First-principles data

Within SCAN, BeSc2P2S (P-6m2) is found to have a hole mass (harmonic mean over directions) of 0.433 m_e.
CuP2SbSe6 (C2) was studied in LDA, where its hole mass (harmonic mean over directions) equals 0.599 m_e.
Cu2ThN2 (P-3) (P = 6 GPa) was studied in PBEsol, where its hole mass (harmonic mean over directions) equals 1.139 m_e.
Within revPBE, LiCdP (F-43m) (lattice fixed to that of LiZnP) is found to have a hole mass (harmonic mean over directions) of 0.210 m_e.
WMoS2Se2 (Pm) (-1% biaxial strain in the (001) plane) was studied in GFN1-xTB (tight binding), where its hole mass (harmonic mean over directions) equals 1.056 m_e, its energy relative to the unstrained cell equals 2.233 meV/atom and its mean in-plane stress, positive in tension equals -1.991 GPa.
Within PBEsol, Mg3SeTe2 (P-3m1) is found to have a hole mass (harmonic mean over directions) of 0.313 m_e, a shear modulus (Hill average) of 35.51 GPa, a Young's modulus (Hill average) of 87.51 GPa, an elastic constant C11 of 100.5 GPa and an elastic constant C12 of 30.77 GPa.
Within PBE, AgCuS (silver copper sulfide) (Pnma) ([010] axis strained uniaxially by +1%) is found to have a hole mass (harmonic mean over directions) of 0.527 m_e, an energy relative to the unstrained cell of 0.455 meV/atom and a uniaxial stress, positive in tension of 0.864 GPa.
ordered Ga0.8Al0.2As (Cm) ([010] axis strained uniaxially by +2%) was studied in PW91, where its hole mass (harmonic mean over directions) equals 0.060 m_e.
Within PBE, TlInClBr (P4mm) ([001] axis strained uniaxially by +2%) is found to have a hole mass (harmonic mean over directions) of 0.473 m_e, an energy relative to the unstrained cell of 0.562 meV/atom and a uniaxial stress, positive in tension of 0.283 GPa.
Within PBE, ordered Mg0.4Zn0.6O (R3m) is found to have a hole mass (harmonic mean over directions) of 0.740 m_e.
CdZnSi4O10 (Amm2) was studied in r²SCAN (remark: doubtful), where its hole mass (harmonic mean over directions) equals 5.287 m_e.
defect chalcopyrite zinc aluminum selenide ([001] axis strained uniaxially by -1%) was studied in r²SCAN, where its hole mass (harmonic mean over directions) equals 0.468 m_e, its energy relative to the unstrained cell equals 0.329 meV/atom and its uniaxial stress, positive in tension equals -0.433 GPa.
NaSb (P2_1/c) ([100] axis strained uniaxially by -1.5%) was studied in PBE, where its hole mass (harmonic mean over directions) equals 0.607 m_e, its energy relative to the unstrained cell equals 0.446 meV/atom and its uniaxial stress, positive in tension equals -0.237 GPa.
delafossite CuRhO2 (R-3m) ([1-100] axis strained uniaxially by +0.8%) was studied in GLLB-SC (remark: doubtful), where its hole mass (harmonic mean over directions) equals 2.227 m_e.
Within PBE, θ-alumina (C2/m) is found to have a hole mass (harmonic mean over directions) of 4.273 m_e.
ZnSe (P3m1) (on the lattice of ZnS) was studied in revPBE, where its hole mass (harmonic mean over directions) equals 0.282 m_e. In experiments on unstrained ZnSe (phase not stated), the hole mass is 0.6 m_e (300 K, zincblende and wurtzite not distinguished).